When the (20-21) surface of ordered Zr0.25Ti0.75 (P6/mmm) is calculated with DFT-r2SCAN, the work function is 3.8 eV.
When the (010) surface of Hf3CoIr2Bi3 (Imm2) (no spin) is calculated with DFT-r2SCAN, the work function is 4.0 eV.